First-principles data

[DD-RSH-CAM] 3C-silicon carbide (F-43m), Pt-for-Si substitution: dNN(Pt–C) at q = +2 = 1.99 Å, Pt dopant offset from the lattice site at q = +2 = 0.01 Å, dNN(Pt–C) at q = +1 = 2.01 Å, Pt dopant offset from the lattice site at q = +1 = 0.01 Å, dNN(Pt–C) at q = 0 = 2.03 Å, Pt dopant offset from the lattice site at q = 0 = 0.01 Å